Computed values

Compound	Space group	Theory	Remark	Volume scaling exponent of the magnetic moment	Bulk modulus [GPa]
Pr7Co6Al7	No. 127	DFT-r2SCAN	4f moments left out	4.11	68.9